r2SCAN+rVV10 gives a neutral vacancy on the Sn sublattice in Ni8SbSn2 (Immm, No. 71) (calculated in a cell of 33 atoms) a N(E) within ~0.4 eV of EF of 0.899 states/eV per atom.
r2SCAN+rVV10 predicts that Al replacing Si in Sc3Si2 (P4/mbm, No. 127) (1-in-12 replacement) has a N(E) within ~0.4 eV of EF of 0.843 states/eV per atom.
r2SCAN+SOC gives C3Nb5Ta (R3, No. 146) (remark: doubtful: the average over energy may be far from the value at the Fermi level itself, and can even change the other way) a N(E) within ~0.4 eV of EF of 0.364 states/eV per atom.
r2SCAN+SOC gives a neutral Ga vacancy in ZrAuGa2 (P4/mmm) (32-atom cell) a N(E) within ~0.4 eV of EF of 0.413 states/eV per atom.
DFT-LDA predicts that Bi replacing Sn in Ni3Sn (I4/mmm, No. 139) (1-in-8 replacement) has a N(E) within ~0.4 eV of EF of 0.973 states/eV per atom.
HSE predicts that CoRu5W2 (Amm2, No. 38) has a N(E) within ~0.4 eV of EF of 0.616 states/eV per atom.
GGA-PBEsol predicts that a neutral vacancy on the Al sublattice in AlCo3Ti2 (P4/mmm, No. 123) (calculated in a cell of 24 atoms) has a N(E) within ~0.4 eV of EF of 0.784 states/eV per atom, a spin polarisation of the electronic states near the Fermi level of 20.26 %, a total spin magnetic moment of the cell of 4.636 Bohr magnetons and a maximum atom-resolved spin moment of 0.797 Bohr magnetons.
MGGAC gives Ga6RhY2 (P-3, No. 147) a N(E) within ~0.4 eV of EF of 0.509 states/eV per atom.
r²SCAN predicts that Ta replacing Nb in Cu2NbZr3 (P4/mmm, No. 123) (1-in-4 replacement) (remark: doubtful: the k-mesh, or the interpolation on it, may be too coarse) has a N(E) within ~0.4 eV of EF of 1.058 states/eV per atom.
GGA-PBEsol predicts that a neutral N interstitial in YPd9In2 (P4/mmm) (24-atom cell) has a N(E) within ~0.4 eV of EF of 0.457 states/eV per atom.
DFT-LDA predicts that Sn substituting for P (site 1 of 3) in Ga2Al6N5P3 (Cm) (1 in 9) has a N(E) within ~0.4 eV of EF of 0.135 states/eV per atom.
r²SCAN predicts that HfO6Pb2Ru (I4/m, No. 87) has a N(E) within ~0.4 eV of EF of 0.260 states/eV per atom, a spin polarisation of the electronic states near the Fermi level of -98.99 % and a maximum atom-resolved spin moment of 1.236 Bohr magnetons.